Calculated properties

According to DFT-PBEsol, CoCrTi2 in Fm-3m has an elastic tensor component C12 of 113.7 GPa, an elastic tensor component C44 of 53.04 GPa, a largest local spin magnetic moment μ_spin of 0.595 μB, a ν (Hill average) of 0.331, a longitudinal wave velocity of the polycrystalline aggregate of 6.453 km s⁻¹ and a polycrystalline transverse sound velocity of 3.244 km s⁻¹.

At the DFT-PBEsol level, PdNiCu in I4mm shows an elastic tensor component C12 of 123.8 GPa, an elastic tensor component C13 of 178.2 GPa, an elastic tensor component C33 of 219.1 GPa, an elastic tensor component C44 of 112.5 GPa, a largest local spin magnetic moment μ_spin of 0.514 μB and a ν (Hill average) of 0.346.

At the DFT-PBEsol level, GaMn2Mo in Fm-3m shows an elastic tensor component C12 of 201.5 GPa, an elastic tensor component C44 of 130.7 GPa, a largest local spin magnetic moment μ_spin of 0.623 μB, a ν (Hill average) of 0.318, a longitudinal wave velocity of the polycrystalline aggregate of 6.508 km s⁻¹ and a polycrystalline transverse sound velocity of 3.362 km s⁻¹.

According to DFT-PBEsol, NbFeNi2 in I4/mmm has an elastic tensor component C12 of 188.4 GPa, an elastic tensor component C13 of 179.8 GPa, an elastic tensor component C33 of 338.1 GPa, an elastic tensor component C44 of 135.2 GPa, a largest local spin magnetic moment μ_spin of 1.699 μB and a ν (Hill average) of 0.309.

According to DFT-PBEsol, RuMnCrAs in F-43m (remark: doubtful) has an elastic tensor component C12 of 160.1 GPa, an elastic tensor component C44 of 82.19 GPa, a largest local spin magnetic moment μ_spin of 2.758 μB, a ν (Hill average) of 0.333, a longitudinal wave velocity of the polycrystalline aggregate of 5.808 km s⁻¹ and a polycrystalline transverse sound velocity of 2.907 km s⁻¹.

At the DFT-PBEsol level, CoFe2Ge in F-43m shows an elastic tensor component C12 of 196.7 GPa, an elastic tensor component C44 of 137.9 GPa, a largest local spin magnetic moment μ_spin of 2.663 μB, a ν (Hill average) of 0.329, a longitudinal wave velocity of the polycrystalline aggregate of 6.155 km s⁻¹ and a polycrystalline transverse sound velocity of 3.110 km s⁻¹.

According to DFT-PBEsol, NiFe2Mn in I4/mmm (remark: doubtful) has an elastic tensor component C12 of 190.1 GPa, an elastic tensor component C13 of 129.8 GPa, an elastic tensor component C33 of 269.2 GPa, an elastic tensor component C44 of 163.9 GPa, a largest local spin magnetic moment μ_spin of 2.247 μB and a ν (Hill average) of 0.236.